amorphous InGaZnO4 of low density (5.53 g/cm³), O atom (bonded to 2 In and 1 Zn; 3.48 Å from the defect) at interstitial H (charge +1; as a hydroxyl; nearest metals Zn at 2.4 Å, In at 2.6 Å, In at 2.7 Å, Ga at 2.9 Å and In at 3.4 Å) | DFT (r2SCAN) (remark: not checked against measurements; a learned potential made the glass; includes a lasting rearrangement of the glass; without the cell's charged background, about 0.2 eV higher per unit of positive charge; with the core hole its sign may differ) | initial-state O 1s core-level binding energy shift relative to the O average in the defect-free film: -0.23 eV | O 1s binding energy shift without final-state effects, relative to the same atom in the absence of the defect: 0.23 eV